Computed values

Calculations on Ag4ICl3 in Pm-3m with DFT (LDA) (remark: doubtful: the cell and its end members may not have kept one structure) yield an energy of mixing from AgCl and AgI in the Fm-3m structure of 25.34 meV/atom.
Calculations on ordered AgI0.75Cl0.25 in Pm-3m with vdW-DF-cx (remark: doubtful: it includes the strain energy of another functional's geometry) yield an energy of mixing from AgCl and AgI in the Fm-3m structure of 16.72 meV/atom.
Calculations on Ag2ICl in P4/mmm with PET-OMat-S (machine-learned potential) (remark: doubtful: the cell and its end members may not have kept one structure) yield an energy of mixing from AgCl and AgI in the Fm-3m structure of 16.64 meV/atom.